Task: estimate the a constant relaxation time in r2SCAN with spin-orbit coupling result for KAsSeS (Cm) (temperature: 300, doping: 20).
Answer: S (n-type, 10²⁰ cm⁻³, 300 K, constant τ) -74 μV K⁻¹ and Seebeck coefficient at 300 K and a hole concentration of 10²⁰ cm⁻³ in the constant relaxation time approximation 107 μV K⁻¹